With ωB97M(2) with measured sublimation enthalpies and rev-vdW-DF2's formation energy of the solid, we obtain for the reaction 3 Al(CH3CH(CH2)CH3)3(g) + Ni(CH2CHCH2)Cp(g) → NiAl(s) + Al(CH3CH(CH2)CH3)2Cp(g) + Al(CH3CH(CH2)CH3)2(CH2CHCH2)(g) + 5 CH3C(CH2)CH3(g) + 5/2 H2(g) (remark: the same calculation in ωB97M-V missed its lab check) a 298 K reaction enthalpy of 2.65 eV. With CCSD(T) with measured sublimation enthalpies, we obtain for the reaction of WCl₆ gas with 3 CH₃CH(CH₃)OH gas to form solid tungsten, 3 CH₃C(CH₃)O(g) and 6 HCl(g) a 298 K reaction enthalpy of 1.69 eV. With CCSD(T) with measured sublimation enthalpies, we obtain for the reaction NiCp(NO)(g) + 5 NH3(g) → Ni(s) + 5 HCN(g) + 15/2 H2(g) + NO(g) a 298 K reaction enthalpy of 8.62 eV. Calculations on the reaction Ir(C2H4)2(acac)(g) + 7 NH3(g) → Ir(s) + 7 HCN(g) + 2 CO(g) + 29/2 H2(g) (acac: acetylacetonate) with ωB97M-V with measured sublimation enthalpies (remark: this method missed its lab check) yield a 298 K reaction enthalpy of 14.14 eV.